Computed values

Formula  Symmetry  Case  Method  WF [eV]
AuSb  #225  (311) face  r2SCAN  4.61
Y₂InGa₂  #127  (211) face  r2SCAN  3.88
Sc2MgZn3  P4/mmm  (112) surface  r2SCAN  3.41
HfVMo  #74  (010) face  r2SCAN  3.86
LiRu2Si  Fm-3m  (311) surface  r2SCAN  3.44
W5N6  P63/mcm  (10-10) surface  r2SCAN  4.28
NiRu₃  #194  (10-10) face, treated as non-magnetic  r2SCAN  4.93
Pt₆Si₅  #11  (10-1) face  r2SCAN  4.84